At the PBE0+SOC level, Ga4InP4As [R3m] shows a calculated maximum gap around the Fermi energy of 2.399 eV and a calculated HOMO-LUMO gap of 2.399 eV.